CsOs(PO4)2 (P-3) | r2SCAN shifted to the HSE06 gap | refractive index at 589 nm (E ⊥ c): 2.02 | nc(589 nm): 1.93
Ba2CuAl4Si3 (P-4m2) | DFT (r2SCAN) | unscreened plasma frequency: 3.34 eV | Fermi-surface rms average of vF: 5.71 ×10⁵ m/s | ρλ: 28.3 ×10⁻¹⁶ Ω m² | minimum plasma frequency: 1.36 eV | ħω_p (max): 3.97 eV | resistivity–mean free path product along the best axis: 20.5 ×10⁻¹⁶ Ω m²
BaTiS3 (P21/m) | r2SCAN+rVV10 | shortest Ti–S bond length: 2.21 angstrom | shortest Ba–S bond length: 3.20 angstrom
BeSnN2 (Pna21) | hybrid DFT (HSE06) | calculated VBM–CBM gap: 2.56 eV
SrZn6Si2 (P4/mmm) | DFT (r2SCAN) | unscreened intraband plasma energy: 5.58 eV | lowest of the three principal unscreened plasma energies: 5.30 eV | energy of the lowest plasmon mode: 13.17 eV | −ε1/ε2 at 633 nm: 0.23 | percentage of solar radiation absorbed by an opaque slab: 35 % | visible transmittance T_vis at a film thickness of 10 nm: 16 %
NdUBr6 (Amm2) | r2SCAN+rVV10 shifted to the HSE06 gap | static index of refraction (electronic only): 2.09 | ε_inf: 4.37 | n(589 nm): 2.24 | long-wavelength birefringence: 0.211 | optical anisotropy Δn (589 nm): 0.452 | E_onset (direct absorption, α = 1/μm): 1.80 eV
Ag3AuZn (C2/m) | DFT (r2SCAN) | volume per atom: 16.7 Å^3/atom
La6NiPt2 (P21/c) | DFT (r2SCAN) | unscreened plasma frequency: 1.81 eV | Fermi-surface rms average of vF: 2.09 ×10⁵ m/s | ρλ: 34.3 ×10⁻¹⁶ Ω m² | minimum plasma frequency: 1.72 eV | ħω_p (max): 1.91 eV | resistivity–mean free path product along the best axis: 32.0 ×10⁻¹⁶ Ω m²